According to PBEsol, a neutral Sb vacancy in YCd2SbO6 (space group R3) (40-atom cell) has a net spin magnetisation per cell of 5 μB and a maximum local spin moment of 0.605 μB. According to r2SCAN, Li_Ge in L12 Fe₃Ge (1/8 substitution) (remark: doubtful) has a net spin magnetisation per cell of 60.83 μB. According to optB88-vdW, Sn_Ir in Sr₄IrO₆ (space group #167) (1/4 substitution) has a net spin magnetisation per cell of 2.999 μB and a maximum local spin moment of 0.650 μB. According to PBEsol, Ta_La in rhombohedral LaGaO₃ (space group #167) (1/8 substitution) has a net spin magnetisation per cell of 1.926 μB. At the MS1 level, a neutral Br vacancy in Ba2F2BrI (space group P4mm) (24-atom cell) shows a net spin magnetisation per cell of 0.999 μB and a maximum local spin moment of 0.016 μB. At the HSEsol level, a neutral S vacancy (site 1 of 3) in a sheet of FeNb2S6 (27-atom cell) shows a net spin magnetisation per cell of 8 μB and a maximum local spin moment of 3.251 μB. At the MGGAC level, Ru_Mg in MgC₂ (space group #136) (x_Ru = 25%) (remark: doubtful: the moment doesn't fit the electron count, so bands are partly filled on this k-mesh) shows a net spin magnetisation per cell of 0.800 μB and a maximum local spin moment of 0.807 μB. At the r²SCAN+rVV10 level, O_N in P₄N₃Cl₁₁ (space group #146) (1/6 substitution) shows a net spin magnetisation per cell of 1 μB and a maximum local spin moment of 0.215 μB. According to PBEsol+D3(BJ), Pb_In in InAl₅Sb₆ (space group #156) (1/4 substitution) (remark: doubtful: the moment doesn't fit the electron count, so bands are partly filled on this k-mesh) has a net spin magnetisation per cell of 0.558 μB and a maximum local spin moment of 0.059 μB. At the PBEsol level, Cl substituting for C in 3C-SiC (space group F-43m) (1 in 27) (remark: doubtful) shows a net spin magnetisation per cell of 0.404 μB and a maximum local spin moment of 0.005 μB. At the LDA level, I_Se (next to 3 Ti) in TiSn₂S₂Se₄ (space group #164) (1/16 substitution) (remark: doubtful: the moment doesn't fit the electron count, so bands are partly filled on this k-mesh) shows a net spin magnetisation per cell of 0.602 μB and a maximum local spin moment of 0.127 μB. According to r²SCAN+D3(BJ), neutral V_Ge (site 1 of 2) in SnGe₃O₈ (space group #10) (48-atom host supercell) has a net spin magnetisation per cell of 4 μB and a maximum local spin moment of 0.747 μB.